Simulation summary

Zn on Si's site near the interface of amorphous SiO2 on amorphous InGaZnO4, 0.5 Å into the amorphous SiO2 from interface 2, at a site bonded to 4 O, Fermi level at the VBM of amorphous InGaZnO4, against hcp Zn and Si by hybrid DFT (HSE06) (remark: one site in one model; includes a wider rearrangement of the stack; a hybrid's energy for a metal is a doubtful reference; not checked against measurements) => formation energy, charge state 0 7.55 eV